DFT results

RbSrNpCl₆ in No. 163 | r2SCAN+rVV10 | electron density of states mass 22 m_e | effective density of conduction states at 300 K 2.6e+21 per cm³ | distance to the next conduction band of its spin 0.00 eV | hole density of states mass 19 m_e | effective density of valence states at 300 K 2.1e+21 per cm³ | distance to the next valence band of its spin 0.00 eV
PbZrO₃ in No. 148 | r2SCAN + spin-orbit coupling | valence spin splitting 0.00 meV | valence spin splitting coefficient α 0.00 eV Å | conduction spin splitting 0.00 meV | conduction spin splitting coefficient α 0.00 eV Å
PbTiO3 in P21/c | r²SCAN | electrons per atom (filled shells, Pb 6s) 1.8 | band centre from the valence band top (filled shells, Pb 6s) -5.62 eV | electrons per atom (filled shells, Pb 6p) 0.9 | band centre from the valence band top (filled shells, Pb 6p) -3.33 eV | electrons per atom (filled shells, Ti 3d) 2.0 | band centre from the valence band top (filled shells, Ti 3d) -3.59 eV
ScZr₄Zn₅ in No. 123 | r²SCAN | elastic constant (C11) 141 GPa | elastic constant (C12) 88.6 GPa | elastic constant (C13) 91.2 GPa | elastic constant (C33) 139 GPa | elastic constant (C44) 75.3 GPa | elastic constant (C66) 74.2 GPa
Sr₆CaZr(BO₃)₆ in No. 148 | r²SCAN | field gradient Vzz (B) 2.65 ×10²¹ V/m² | field gradient's asymmetry (B) 0.37 | quadrupole coupling size (B) 2.60 MHz | highest NQR line (B) 1.33 MHz
Ba₄La₂Cu₂O₉ in No. 118 | r²SCAN | distance to the next valence band of its spin 0.00 eV
K2Cu2NpSe4 in C2/m | r2SCAN+rVV10 | electron density of states mass 8.0 m_e | effective density of conduction states at 300 K 5.7e+20 per cm³ | distance to the next conduction band of its spin 0.00 eV | hole mass 1.0 m_e | hole density of states mass 2.8 m_e | effective density of valence states at 300 K 1.2e+20 per cm³
BaAgGaF₆ in No. 149 | r²SCAN | mean Bader charge (Ag) 0.77 e | mean Bader charge (Ba) 1.77 e | mean Bader charge (Ga) 2.20 e | mean Bader charge (F) -0.79 e